According to MS-B86bl, CoRh3Si8 (Pm-3m, No. 221) (remark: doubtful) has a mixing enthalpy with respect to Fm-3m CoSi2 and Fm-3m RhSi2 of -2.557 meV atom⁻¹. According to HSEsol, CoRhSi4 (P4/mmm, No. 123) (remark: doubtful: it includes the strain energy of another functional's geometry) has a mixing enthalpy with respect to Fm-3m CoSi2 and Fm-3m RhSi2 of -15.47 meV atom⁻¹.